Compound	System	Functional	Remark	Mean internuclear distance r of the bonds taking part in the stretch [Å]
OH-terminated amorphous SiO2 (4.1 OH nm⁻²)	band of the C-C stretch of CH bonded to two C (mixed with the bend of CH bonded to two C; the highest in wavenumber of 4 such; 2 modes per cell) at the reacting site after the step O-H* + SiPh(OMe)3 → O-SiPh(OMe)2* + MeOH, cell area 1.5 nm²	rev-vdW-DF2	one small patch, and a learned potential made the glass; the product may have lower forms	1.399
Si(100)-(2×1), with one OH and one H on each dimer, and every OH on the same side of the row	band of the Si-O stretch of OH bonded to Si (2 modes per cell) at the reacting site before the step O-H* + Hf(NEtMe)4 → O-Hf(NEtMe)3* + HNEtMe, 1.2 nm² cell	PBEsol	-	1.677